Calculated properties

Formula; Case; Method; Remark; +2/+1 trap level above the valence band edge of amorphous Al2SiO5 [eV]; Depth of the (+2/+1) defect level below the conduction band edge of amorphous Al2SiO5 [eV]
Al2SiO5/GaN(0001) interface with a nearby nitrogen vacancy; 3.5 Å into GaN from interface 2, N-face GaN (000-1) / Al2SiO5, 4-fold Ga coordination; HSE06 hybrid DFT; "one site in one model; a metastable level; not converged with the cell's size; an unsure charge correction; this method missed its lab check"; 2.07; 3.64